| Crystal | Space group | System | Theory | Result |
|---|---|---|---|---|
| ThOs2Si2 | I4/mmm | wavelength: 800, thickness: 10 | r2SCAN meta-GGA | lowest plasma energy ħω_p over all polarisations 3.64 eV; intermediate-to-maximum principal plasma frequency ratio 0.67; reflectivity R(λ = 800 nm) 42 %; plasmonic figure of merit −ε′/ε″ at 800 nm 0.07; CIELAB L* 69; a* (+ red, − green) -2 |
| La4B2N5 | C2/m | - | r2SCAN meta-GGA | lowest plasma energy ħω_p over all polarisations 1.00 eV; intermediate-to-maximum principal plasma frequency ratio 0.59; planar-surface αs 73 %; visible light transmittance of a film 10 nm thick 66 %; plasmonic figure of merit −ε′/ε″ at 633 nm 0.00; reflectivity R(λ = 633 nm) 23 % |
| Y3TeSe3 | I4132 | - | r2SCAN meta-GGA | lowest plasma energy ħω_p over all polarisations 2.43 eV; intermediate-to-maximum principal plasma frequency ratio 1; planar-surface αs 72 %; visible light transmittance of a film 10 nm thick 84 %; plasmonic figure of merit −ε′/ε″ at 633 nm 0.00; reflectivity R(λ = 633 nm) 16 % |
| Ga3Te4 | P-43m | - | r2SCAN+rVV10 | lowest plasma energy ħω_p over all polarisations 3.54 eV; intermediate-to-maximum principal plasma frequency ratio 1; planar-surface αs 65 %; visible light transmittance of a film 10 nm thick 54 %; plasmonic figure of merit −ε′/ε″ at 633 nm 0.00; reflectivity R(λ = 633 nm) 25 % |
| La3SrTe4 | Cmmm | wavelength: 633, thickness: 10 | DFT (PBEsol) | lowest plasma energy ħω_p over all polarisations 3.68 eV; intermediate-to-maximum principal plasma frequency ratio 0.91; reflectivity R(λ = 633 nm) 19 %; plasmonic figure of merit −ε′/ε″ at 633 nm 0.00; CIELAB L* 47; a* (+ red, − green) 5 |
| V5SiB2 | I4/mcm | wavelength: 350, thickness: 10 | DFT (PBEsol) | lowest plasma energy ħω_p over all polarisations 2.85 eV; intermediate-to-maximum principal plasma frequency ratio 0.94; reflectivity R(λ = 350 nm) 53 %; plasmonic figure of merit −ε′/ε″ at 350 nm 0.03; CIELAB L* 77; a* (+ red, − green) 1 |
| Al6Ga2Fe | P-1 | wavelength: 555, thickness: 10 | r2SCAN meta-GGA | lowest plasma energy ħω_p over all polarisations 3.84 eV; intermediate-to-maximum principal plasma frequency ratio 0.87; reflectivity R(λ = 555 nm) 72 %; plasmonic figure of merit −ε′/ε″ at 555 nm 0.44; CIELAB L* 88; a* (+ red, − green) 0.00 |
| Hf5Sc3N8 | R-3m | - | r2SCAN meta-GGA | lowest plasma energy ħω_p over all polarisations 6.83 eV; intermediate-to-maximum principal plasma frequency ratio 1; planar-surface αs 17 %; visible light transmittance of a film 10 nm thick 83 %; plasmonic figure of merit −ε′/ε″ at 633 nm 9.11; reflectivity R(λ = 633 nm) 94 % |
| LiSb4Te7 | P-3m1 | wavelength: 633, thickness: 10 | r2SCAN+rVV10 | lowest plasma energy ħω_p over all polarisations 1.00 eV; intermediate-to-maximum principal plasma frequency ratio 1; reflectivity R(λ = 633 nm) 61 %; plasmonic figure of merit −ε′/ε″ at 633 nm 0.00; CIELAB L* 83; a* (+ red, − green) 0.00 |
| Bi2ZnTi4 | I4/mcm | wavelength: 555, thickness: 200 | DFT (PBEsol) | lowest plasma energy ħω_p over all polarisations 1.88 eV; intermediate-to-maximum principal plasma frequency ratio 0.80; reflectivity R(λ = 555 nm) 46 %; plasmonic figure of merit −ε′/ε″ at 555 nm 0.00; CIELAB L* 74.1; a* (+ red, − green) -1 |
| ThAsSe | P4/nmm | wavelength: 555, thickness: 200 | DFT (PBEsol) | lowest plasma energy ħω_p over all polarisations 1.47 eV; intermediate-to-maximum principal plasma frequency ratio 1; reflectivity R(λ = 555 nm) 31 %; plasmonic figure of merit −ε′/ε″ at 555 nm 0.00; CIELAB L* 64; a* (+ red, − green) 3 |
| SnCuDy | P63mc | wavelength: 231, thickness: 10 | r2SCAN meta-GGA | lowest plasma energy ħω_p over all polarisations 1.34 eV; intermediate-to-maximum principal plasma frequency ratio 1; reflectivity R(λ = 231 nm) 51 %; plasmonic figure of merit −ε′/ε″ at 231 nm 0.47; CIELAB L* 80; a* (+ red, − green) -1 |
| NiY2Ge6 | Cmce | wavelength: 633, thickness: 10 | r2SCAN meta-GGA | lowest plasma energy ħω_p over all polarisations 1.54 eV; intermediate-to-maximum principal plasma frequency ratio 0.94; reflectivity R(λ = 633 nm) 56 %; plasmonic figure of merit −ε′/ε″ at 633 nm 0.00; CIELAB L* 80; a* (+ red, − green) -1 |
| TiSc2N3 | I4/mmm | - | r2SCAN+rVV10 | lowest plasma energy ħω_p over all polarisations 5.00 eV; intermediate-to-maximum principal plasma frequency ratio 1; planar-surface αs 54 %; visible light transmittance of a film 10 nm thick 71 %; plasmonic figure of merit −ε′/ε″ at 633 nm 0.00; reflectivity R(λ = 633 nm) 12 % |
| AgTe3 | Im-3m | - | r2SCAN+rVV10 | lowest plasma energy ħω_p over all polarisations 6.81 eV; intermediate-to-maximum principal plasma frequency ratio 1; planar-surface αs 18 %; visible light transmittance of a film 10 nm thick 54 %; plasmonic figure of merit −ε′/ε″ at 633 nm 3.85; reflectivity R(λ = 633 nm) 89 % |
| Cu2LiGe | Fm-3m | - | r2SCAN meta-GGA | lowest plasma energy ħω_p over all polarisations 7.70 eV; intermediate-to-maximum principal plasma frequency ratio 1; planar-surface αs 29 %; visible light transmittance of a film 10 nm thick 76 %; plasmonic figure of merit −ε′/ε″ at 633 nm 3.35; reflectivity R(λ = 633 nm) 80 % |
| Ho2SBr2 | R-3m | - | r2SCAN meta-GGA | lowest plasma energy ħω_p over all polarisations 0.23 eV; intermediate-to-maximum principal plasma frequency ratio 1; planar-surface αs 48 %; visible light transmittance of a film 10 nm thick 75 %; plasmonic figure of merit −ε′/ε″ at 633 nm 0.00; reflectivity R(λ = 633 nm) 54 % |
| TaMo2Be2 | P4/mbm | wavelength: 633, thickness: 10 | r2SCAN meta-GGA | lowest plasma energy ħω_p over all polarisations 3.19 eV; intermediate-to-maximum principal plasma frequency ratio 0.57; reflectivity R(λ = 633 nm) 51 %; plasmonic figure of merit −ε′/ε″ at 633 nm 0.00; CIELAB L* 77; a* (+ red, − green) 0.00 |
| Y3S4 | C2/m | - | r2SCAN+rVV10 | lowest plasma energy ħω_p over all polarisations 2.22 eV; intermediate-to-maximum principal plasma frequency ratio 0.96; planar-surface αs 65 %; visible light transmittance of a film 10 nm thick 89 %; plasmonic figure of merit −ε′/ε″ at 633 nm 0.00; reflectivity R(λ = 633 nm) 7 % |
| TiHf4N4 | I4/m | wavelength: 633, thickness: 10 | DFT (PBEsol) | lowest plasma energy ħω_p over all polarisations 2.73 eV; intermediate-to-maximum principal plasma frequency ratio 1; reflectivity R(λ = 633 nm) 67 %; plasmonic figure of merit −ε′/ε″ at 633 nm 0.32; CIELAB L* 85; a* (+ red, − green) -3 |
| Sc2ZrN3 | Immm | - | r2SCAN meta-GGA | lowest plasma energy ħω_p over all polarisations 5.47 eV; intermediate-to-maximum principal plasma frequency ratio 1; planar-surface αs 41 %; visible light transmittance of a film 10 nm thick 94 %; plasmonic figure of merit −ε′/ε″ at 633 nm 1.19; reflectivity R(λ = 633 nm) 51 % |
| WNbSe4 | P-6m2 | - | r2SCAN meta-GGA | lowest plasma energy ħω_p over all polarisations 0.91 eV; intermediate-to-maximum principal plasma frequency ratio 1; planar-surface αs 67 %; visible light transmittance of a film 10 nm thick 48 %; plasmonic figure of merit −ε′/ε″ at 633 nm 0.00; reflectivity R(λ = 633 nm) 32 % |
| Y5GeTe5 | C2/m | - | r2SCAN meta-GGA | lowest plasma energy ħω_p over all polarisations 2.42 eV; intermediate-to-maximum principal plasma frequency ratio 0.90; planar-surface αs 69 %; visible light transmittance of a film 10 nm thick 54 %; plasmonic figure of merit −ε′/ε″ at 633 nm 0.00; reflectivity R(λ = 633 nm) 28 % |
| ReMgSr2O6 | C2/m | - | r2SCAN meta-GGA | lowest plasma energy ħω_p over all polarisations 1.42 eV; intermediate-to-maximum principal plasma frequency ratio 0.88; planar-surface αs 80 %; visible light transmittance of a film 10 nm thick 95 %; plasmonic figure of merit −ε′/ε″ at 633 nm 0.00; reflectivity R(λ = 633 nm) 12 % |